Task: estimate the r2SCAN+rVV10 result for the (111) facet of Hg1 Li1 O4 V1 in Cmcm.
Answer: E_surf 0.53 J/m2

Task: estimate the r2SCAN result for the (312) surface of Zr2Si in I4/mcm.
Answer: E_surf 2.13 J/m2

Task: estimate the r2SCAN result for the (001) surface of La3Al2 in Imm2.
Answer: E_surf 0.92 J/m2

Q: What does r2SCAN+rVV10 give for the (001) surface of beta-GeSe2 in P21/c?
A: The E_surf is 0.11 J/m2.

Task: estimate the r2SCAN+rVV10 result for the (001) facet of As2 Pa1 in P4/nmm.
Answer: E_surf 0.95 J/m2

Q: What does r2SCAN give for the (112) facet of B4 Fe2 Ti1 in Immm?
A: The E_surf is 2.32 J/m2.

Q: What does r2SCAN give for the (211) facet of In5 Mg1 S8 in F-43m?
A: The E_surf is 0.34 J/m2.

Task: estimate the r2SCAN result for the (100) facet of Ge2 Ir2 La1 in P4/nmm.
Answer: E_surf 1.34 J/m2